Computed values

At the r2SCAN meta-GGA level, orthorhombic Nb3WMo8 intermetallic [Immm, No. 71] shows an a-axis lattice constant of 4.501 angstrom, a b of 9.017 angstrom, a cell parameter along the c axis of 9.571 angstrom, a mass density of 10.52 g cm⁻³, a ⟨d_NN⟩ of 2.732 angstrom and a shortest interatomic distance of 2.710 angstrom.

According to DFT (PBEsol), the Au_Pt defect in monoclinic zirconium titanium platinum silicide ZrTi2PtSi4 [Pm, No. 6] (1 of 4 replaced) has an a-axis lattice constant of 4.928 angstrom, a b of 3.702 angstrom, a cell parameter along the c axis of 6.839 angstrom, a mean dopant–neighbour distance over the 6 closest atoms of 2.689 angstrom and a per-atom volume change ΔV/V_0 of 1.597 %.

At the r2SCAN meta-GGA level, monoclinic ordered Ta0.4Nb0.6Ru [P2/m, No. 10] shows an a-axis lattice constant of 6.925 angstrom, a b of 3.075 angstrom and a cell parameter along the c axis of 7.455 angstrom.

According to r2SCAN meta-GGA, the Ag_Pd defect in hexagonal VPd3 intermetallic [P63/mmc, No. 194] (1 of 18 replaced) has an a-axis lattice constant of 5.499 angstrom, a cell parameter along the c axis of 4.470 angstrom, a mean dopant–neighbour distance over the 12 closest atoms of 2.770 angstrom and a per-atom volume change ΔV/V_0 of 1.075 %.

According to r2SCAN meta-GGA, tetragonal PdPtNi2Sn4 intermetallic [P4mm, No. 99] has an a-axis lattice constant of 3.671 angstrom, a cell parameter along the c axis of 5.361 angstrom, a mass density of 10.27 g cm⁻³, a ⟨d_NN⟩ of 2.639 angstrom, an avg. distance from Pd to its 10 NNs of 2.893 angstrom and an avg. distance from Pt to its 10 NNs of 2.898 angstrom.

At the r2SCAN meta-GGA level, tetragonal FeSn2 (iron distannide) [I4/mcm, No. 140] (remark: not the ground state) shows an a-axis lattice constant of 6.613 angstrom and a cell parameter along the c axis of 5.302 angstrom. In the lab, FeSn2 (I4/mcm) shows a = 6.53, c = 5.32 Å (C16 type).

According to r2SCAN meta-GGA, hexagonal Ti4In3 intermetallic [P63/m, No. 176] has an a-axis lattice constant of 8.009 angstrom, a cell parameter along the c axis of 4.783 angstrom, a mass density of 6.699 g cm⁻³, a ⟨d_NN⟩ of 2.826 angstrom and a shortest interatomic distance of 2.803 angstrom.

According to r2SCAN meta-GGA, the Al_Zn defect (site 4 of 4) in monoclinic magnesium zinc oxide MgZn2O3 [Pm, No. 6] (1 of 16 replaced) has an a-axis lattice constant of 5.557 angstrom, a b of 3.231 angstrom, a cell parameter along the c axis of 7.886 angstrom, a mean dopant–neighbour distance over the 4 closest atoms of 1.792 angstrom and a per-atom volume change ΔV/V_0 of 0.002 %.